an unsupported 5-cation-layer (111) slab cleaved from ferroelectric o-ZrO₂ (Pca21) (bulk P along [001], HCl surface density of 1 per 46 Å² on each of the two faces) was studied in r2SCAN+rVV10 (remark: the same calculation in HSE06 missed its lab check; it may have no barrier to the lower form; sensitive to the arrangement of H; only metastable; the k-mesh can miss a band edge), where its ionisation energy (from the bulk band edge, polarization's positive face) equals 7.54 eV.